- α-BiFeO₃, neutral antisite Bi on the Fe sublattice, calculated in a cell of 30 atoms: r²SCAN mean outward NN displacement Δr around the defect 0.240 Å, largest displacement of a host atom 0.301 Å
- CdHgZn₂P₂BrCl [Cm]: r²SCAN (remark: doubtful) hole effective mass mh* harmonically averaged over directions 0.519 mₑ
- Ga₂AlP₃ (010) [Imm2], d_slab = 11.7 Å: MS2 ionisation energy 5.80 eV
- Sn₂SiGeSe₈, atomically thin sheet: PBE a 7.449 Å, lattice parameter b 12.92 Å, average distance from each atom to its closest neighbor 2.568 Å, distance between the outermost atomic planes 3.138 Å, average distance from Se to its 3 nearest neighbors 2.645 Å
- Cs₄NF (010) [C2/m], d_slab = 9.0 Å: PBE (remark: doubtful) work function 1.79 eV
- Zn₅CdS₂Se₄ [R3]: PBE (remark: doubtful: it includes the strain energy of another functional's geometry) E_mix (ref. Cd₃SSe₂ and Zn₃SSe₂, both R3) 13.9 meV per atom
- wurtzite AlN [P63mc], neutral N interstitial, 48-atom cell: PBEsol net spin magnetic moment per cell 1 μ_B, highest spin magnetic moment among all atomic sites 0.259 μ_B
- W2ReMoS7Se [Pm]: GFN1-xTB (tight binding) (remark: doubtful: it relaxed to a cell whose proportions differ from the given one's by over 8%) volume 17.2 A^3/atom
- Sn2SiGeO8 [Immm]: PBE aggregate shear-wave velocity VS 4.157 km s⁻¹, elastic-constant Debye temperature TD 625.0 K
- alpha-cristobalite SiO₂ (100) [P4₃2₁2], d_slab = 5.0 Å: PBEsol surface energy per unit area 0.67 J/m² [observed: SiO2 (amorphous): mean surface energy 0.26 J/m² (296 K, total surface energy (enthalpy), heat of solution)]
- W₂SSe₃ [P2/m], atomically thin sheet, N = 2 layers: PBE+D3(BJ) cleaving energy 0.58 J/m²
- NaCl, Br dopant on a Cl site, 1 out of 16: WC (remark: doubtful: it includes the strain energy of another functional's geometry) ΔE_sub 0.41 eV
- thortveitite (Sc2Si2O7) [C2/m], (110) surface, 10.2 Å film: PET-OMat-S+D3(BJ) (machine-learned potential) surface energy per unit area 1.09 J/m²
- Si₃C [P4̄m2], Al dopant on a Si site (next to 4 Si), 4.17% Al substitution: r²SCAN a 3.395 Å, c lattice constant 5.090 Å, average of the 4 shortest interatomic distances from the doping site 2.355 Å, relative change in mean atomic volume -0.123 %
- BaTiO3 [Pm], neutral H interstitial, 30-atom cell, from the pure elements: SCAN (remark: doubtful: it includes the strain energy of another functional's geometry) E_form 1.18 eV
- BeCl₂ [P3̄m1], atomically thin sheet, 1L nanosheet: HSE06 E_vac − E_CBM 1.17 eV